{"formula": "potassium hexaiodotechnetate(IV) (K2TcI6)", "sg": "#14", "xc": "r²SCAN+rVV10", "shear elastic modulus [GPa]": 5.4, "Young's modulus E [GPa]": 14.3, "transverse contraction ratio": 0.34, "D_calc [g/cm3]": 4.53, "incompressibility K [GPa]": 14.4, "elastic anisotropy (universal index)": 1.3}
{"formula": "Sr3Ge3Si", "sg": "#12", "xc": "DFT-r2SCAN", "V/N [Å^3/atom]": 27}
{"formula": "FePdPtAg", "sg": "P4mm", "xc": "DFT-r2SCAN", "saturation magnetization [T]": 0.77, "Fermi-level spin polarization [%]": -50}
{"formula": "copper technetium bromide (CuTcBr6)", "sg": "#12", "xc": "r²SCAN+rVV10 shifted to the HSE06 gap", "theoretical blueshift of the absorption onset from the bandgap [eV]": 0.09, "direct absorption onset at α = 10 μm⁻¹ [eV]": 1.89, "ideal solar cell efficiency η (thickness L = 0.5 μm, direct absorption) [%]": 28.4}
{"formula": "La2RhAl intermetallic", "sg": "#38", "xc": "DFT-r2SCAN", "shear elastic modulus [GPa]": 15.5, "Young's modulus E [GPa]": 42.5, "transverse contraction ratio": 0.37, "D_calc [g/cm3]": 6.47, "incompressibility K [GPa]": 53.8, "elastic anisotropy (universal index)": 1.0}
{"formula": "NaTiO5As", "sg": "#14", "xc": "DFT-r2SCAN", "n(O 2p) per atom summed over filled states": 5.0, "occupied O 2p band center relative to the valence band maximum [eV]": -2.06}
{"formula": "C8H10N2", "sg": "#14", "xc": "DFT-HSE06", "theoretical minimum direct energy gap [eV]": 7.64, "theoretical energy gap including spin-orbit interaction [eV]": 7.59}
{"formula": "calcium rhodium palladium nitride (Ca2RhPdN)", "sg": "#123", "xc": "DFT-r2SCAN", "ħω_p [eV]": 4.34, "Fermi velocity v_F (rms) [×10⁵ m/s]": 5.68, "product of electrical resistivity ρ and carrier mean free path λ [×10⁻¹⁶ Ω m²]": 15.6, "minimum plasma frequency [eV]": 2.74, "ħω_p (max) [eV]": 6.44, "electrical resistivity times electron mean free path (ρ·λ) for transport along the best axis [×10⁻¹⁶ Ω m²]": 7.60}
{"formula": "Sc2RhIn8", "sg": "P4/mmm", "xc": "DFT-r2SCAN", "B_0 [GPa]": 75}
{"formula": "Y3Ir2Ga9 intermetallic", "sg": "#71", "xc": "DFT-r2SCAN", "reflectance at 450 nm [%]": 54, "reflectance at 550 nm [%]": 54, "reflectance at 633 nm [%]": 60, "reflectance at 650 nm [%]": 59}
{"formula": "La5PTe4", "sg": "#139", "xc": "r²SCAN+rVV10", "Im ε_inter at ħω = 3 eV": 3.6, "Im ε_inter at ħω = 5 eV": 9.5}
{"formula": "C7H5ClN4O", "sg": "P21/c", "xc": "r²SCAN+rVV10", "zz component of the O electric-field-gradient tensor in its principal axis system [×10²¹ V/m²]": 23.8, "asymmetry parameter of the electric field gradient at O": 0.50, "magnitude of the O quadrupole coupling constant [MHz]": 14.7, "maximum oxygen nuclear quadrupole resonance (NQR) frequency [MHz]": 4.23, "zz component of the Cl electric-field-gradient tensor in its principal axis system [×10²¹ V/m²]": 40.0, "asymmetry parameter of the electric field gradient at Cl": 0.09}
{"formula": "K4Y3InS8", "sg": "R-3m", "xc": "r²SCAN+rVV10", "average electron effective mass [m0]": 0.35}
{"formula": "Fe5Co2 intermetallic", "sg": "#2", "xc": "DFT-r2SCAN", "C45 [GPa]": 17.5, "C46 [GPa]": -28.4, "C56 [GPa]": -0.2}
{"formula": "K3ScSi2O7", "sg": "P63/mmc", "xc": "DFT-r2SCAN", "⟨V_Bader⟩(K) [Å³]": 18.6, "⟨V_Bader⟩(Sc) [Å³]": 8.4, "⟨V_Bader⟩(Si) [Å³]": 2.8, "⟨V_Bader⟩(O) [Å³]": 16.1}
{"formula": "thallium magnesium manganese telluride (TlMgMnTe3)", "sg": "#11", "xc": "r²SCAN+rVV10", "mean Bader charge on thallium atoms [e]": 0.50, "mean Bader charge on magnesium atoms [e]": 1.60, "mean Bader charge on manganese atoms [e]": 0.93, "mean Bader charge on tellurium atoms [e]": -1.01}
{"formula": "Ni3Pt2Ga2 intermetallic", "sg": "#12", "xc": "DFT-r2SCAN", "formation energy from the elements [eV atom⁻¹]": -0.3}
{"formula": "Zr3NiSb7", "sg": "Pnma", "xc": "DFT-r2SCAN", "avg. Im ε_inter for λ from 800 to 2500 nm": 33}
{"formula": "Ce4N2Se3", "sg": "#15", "xc": "DFT-r2SCAN", "formation energy from the elements [eV atom⁻¹]": -2.1}
{"formula": "RaCaMgAs2", "sg": "Cmc21", "xc": "DFT-HSE06", "theoretical band gap [eV]": 1.3}
{"formula": "BaSbF7", "sg": "P21/c", "xc": "DFT-HSE06", "theoretical band gap [eV]": 5.2}
{"formula": "ScPtZn2 intermetallic", "sg": "#225", "xc": "DFT-r2SCAN", "n(Sc 3d) per atom summed over filled states": 2.3, "occupied Sc 3d band centre relative to E_F [eV]": -2.14, "n(Pt 5d) per atom summed over filled states": 9.2, "occupied Pt 5d band centre relative to E_F [eV]": -3.43, "n(Zn 3d) per atom summed over filled states": 9.9, "occupied Zn 3d band centre relative to E_F [eV]": -7.42}
{"formula": "BaC6", "sg": "P63/mmc", "xc": "DFT-r2SCAN", "formation energy from the elements [eV atom⁻¹]": -0.1}
{"formula": "Ca2Ag3GaAl4", "sg": "P-4m2", "xc": "DFT-r2SCAN", "n(Ag 4d) per atom summed over filled states": 9.7, "occupied Ag 4d band centre relative to E_F [eV]": -5.66, "n(Ga 4s) per atom summed over filled states": 1.1, "occupied Ga 4s band centre relative to E_F [eV]": -6.74, "n(Ga 4p) per atom summed over filled states": 2.6, "occupied Ga 4p band centre relative to E_F [eV]": -3.19}